BaS4O13 (space group C2/c) was studied in HSE, where its clamped-ion dielectric permittivity ε(∞) equals 2.38, its refractive index (RI) equals 1.54, its birefringence magnitude equals 0.042, its reflectance R (hν < Eg) equals 0.045 and its electronic polarizability αe equals 19.8 Å³ per formula unit.

AlPSe4 (space group P-42c) was studied in r²SCAN and r²SCAN+rVV10, where its clamped-ion dielectric permittivity ε(∞) equals 5.41, its phonon contribution to the static permittivity equals 1.48, its refractive index (RI) equals 2.33, its birefringence magnitude equals 0.025, its reflectance R (hν < Eg) equals 0.159 and its electronic polarizability αe equals 23.5 Å³ per formula unit.

KMg(NH)(NH2) (space group Pnma) was studied in r²SCAN, where its clamped-ion dielectric permittivity ε(∞) equals 2.87, its phonon contribution to the static permittivity equals 5.65, its refractive index (RI) equals 1.70, its birefringence magnitude equals 0.041, its reflectance R (hν < Eg) equals 0.067 and its electronic polarizability αe equals 7.73 Å³ per formula unit.

Within r²SCAN+U+rVV10 and HSE06, CoMn3O8 (space group R-3m) is found to have a clamped-ion dielectric permittivity ε(∞) of 6.89, a phonon contribution to the static permittivity of 6.67, a refractive index (RI) of 2.62, a birefringence magnitude of 1.212, a reflectance R (hν < Eg) of 0.201 and an electronic polarizability αe of 19.6 Å³ per formula unit.

AgSnSbS4 (space group Imma) was studied in HSE, where its clamped-ion dielectric permittivity ε(∞) equals 8.52, its refractive index (RI) equals 2.92, its birefringence magnitude equals 0.160, its reflectance R (hν < Eg) equals 0.240 and its electronic polarizability αe equals 28.6 Å³ per formula unit.

manganese(II) perrhenate (space group C2/m) was studied in HSE, where its clamped-ion dielectric permittivity ε(∞) equals 3.28, its refractive index (RI) equals 1.81, its birefringence magnitude equals 0.100, its reflectance R (hν < Eg) equals 0.083 and its electronic polarizability αe equals 16.5 Å³ per formula unit.

Rb2BaMo2O8 (space group R-3m) was studied in HSE, where its clamped-ion dielectric permittivity ε(∞) equals 2.86, its refractive index (RI) equals 1.69, its birefringence magnitude equals 0.044, its reflectance R (hν < Eg) equals 0.066 and its electronic polarizability αe equals 21.6 Å³ per formula unit.

Within r²SCAN, marcasite-type ruthenium diphosphide (space group Pnnm) is found to have a clamped-ion dielectric permittivity ε(∞) of 17.4, a phonon contribution to the static permittivity of 11.1, a refractive index (RI) of 4.17, a birefringence magnitude of 0.479, a reflectance R (hν < Eg) of 0.376 and an electronic polarizability αe of 8.83 Å³ per formula unit.

Sr2GeTe4 (space group P2_1/m) was studied in r²SCAN and r²SCAN+rVV10 (remark: has imaginary modes), where its clamped-ion dielectric permittivity ε(∞) equals 7.58, its refractive index (RI) equals 2.75, its birefringence magnitude equals 0.195, its reflectance R (hν < Eg) equals 0.218, its electronic polarizability αe equals 39.9 Å³ per formula unit and its highest polar LO phonon frequency equals 246 cm⁻¹.

CaCoTeO6 (space group C2) was studied in r²SCAN+U and HSE06, where its clamped-ion dielectric permittivity ε(∞) equals 4.34, its phonon contribution to the static permittivity equals 6.18, its refractive index (RI) equals 2.08, its birefringence magnitude equals 0.450, its reflectance R (hν < Eg) equals 0.123 and its electronic polarizability αe equals 13.8 Å³ per formula unit.

Sr4AlRuO8 (space group Cmmm) was studied in HSE, where its clamped-ion dielectric permittivity ε(∞) equals 4.40, its refractive index (RI) equals 2.10, its birefringence magnitude equals 0.097, its reflectance R (hν < Eg) equals 0.126 and its electronic polarizability αe equals 23.4 Å³ per formula unit.

polonium dioxide (space group Fm-3m) was studied in HSE, where its clamped-ion dielectric permittivity ε(∞) equals 7.03, its refractive index (RI) equals 2.65, its birefringence magnitude equals 0.000, its reflectance R (hν < Eg) equals 0.205 and its electronic polarizability αe equals 6.46 Å³ per formula unit.